First-principles data

formula; case; method; result
monoanion [SnF5(H2O)]⁻ in water solution; octahedral structure, 2S + 1 = 1; B3LYP-D4/C-PCM with no outer waters; "min. bond length (Sn-F) 1.985 Å; longest Sn–F bond distance 1.990 Å; tin–water bond length 2.215 Å"
aqueous [SnF2(OH)2]²⁻; seesaw, singlet; B3LYP-D4/C-PCM with no outer waters; "min. bond length (Sn-F) 2.233 Å; longest Sn–F bond distance 2.300 Å; d(Sn–OH) 2.144 Å"
aqueous [SnF4]²⁻; seesaw, singlet; B3LYP-D4/C-PCM with no outer waters; "min. bond length (Sn-F) 2.103 Å; longest Sn–F bond distance 2.259 Å"